* VFe4Co(110) surface in P4/mmm, no. 123: r2SCAN F adsorption energy (r2SCAN) -1.554 eV
* Hf4NiRh(331) surface in F-43m, no. 216, slab: large: r2SCAN F adsorption energy (r2SCAN) -3.068 eV
* η-Hf3N2 in R-3m, (0001) surface, slab: large: r2SCAN F adsorption energy (r2SCAN) -2.942 eV
* Ti4NbC4 in I4/m, (001) surface: r2SCAN F adsorption energy (r2SCAN) -2.099 eV
* Ti3PtN in R-3c, no. 167: r2SCAN F adsorption energy (r2SCAN) -2.72 eV
* Hf2Pd2In in P4/mbm, (201) surface: r2SCAN F adsorption energy (r2SCAN) -2.487 eV
* Zr4C3(100) surface in C2/m, no. 12: r2SCAN F adsorption energy (r2SCAN) -3.17 eV
* Fe7Ni(110) surface in Im-3m, no. 229: r2SCAN F adsorption energy (r2SCAN) -1.383 eV
* LiHfAl6(111) surface in Fm-3m, no. 225, slab: large: r2SCAN F adsorption energy (r2SCAN) -1.921 eV
* Ta4C3 in R3m, no. 160: r2SCAN (remark: −1.94 eV on another face) F adsorption energy (r2SCAN) -2.37 eV
* GdCoGa2 in Cmmm, (131) surface: r2SCAN F adsorption energy (r2SCAN) -1.972 eV
* Hf2TiSi2(211) surface in P4/mbm, no. 127: r2SCAN F adsorption energy (r2SCAN) -2.884 eV
* TiWB2 in Amm2, no. 38: r2SCAN (remark: −1.57 eV on another face) F adsorption energy (r2SCAN) -2.576 eV
* Ce3Ta2N6(001) surface in I4/mmm, no. 139, slab: large: r2SCAN F adsorption energy (r2SCAN) -2.624 eV
* Ta3C2 in P-3m1, (01-17) surface: r2SCAN F adsorption energy (r2SCAN) -2.529 eV
* α-Ti in P63/mmc, (10-11) surface: r2SCAN F adsorption energy (r2SCAN) -3.182 eV